DFT results

tetragonal Sc-Ag-Al compound Sc2AgAl [P4/mmm, #123] / r²SCAN / d_NN(Sc–Ag): 2.94 angstrom / d_NN(Sc–Al): 2.96 angstrom
rhombohedral tin sulfide (SnS2) [R-3m, #166] / r2SCAN+rVV10 / calculated band-gap energy: 1.59 eV; vs observed: SnS2 (P-3m1): band gap 2.17 eV